transition state in the aqueous cleavage of the Nb-O bond of NbO(OH)2-ONbO(OH)2 (a cluster model of Nb2O5) by acid hydrolysis with H3O⁺, 3 further explicit waters, etchant at 1 mol/L, hydrolysis; at this point: Nb-O breaks; B3LYP-D4/C-PCM; d(Nb–O) for the bond to the leaving group: 3.147 angstrom; magnitude of the imaginary vibrational frequency: 76 cm-1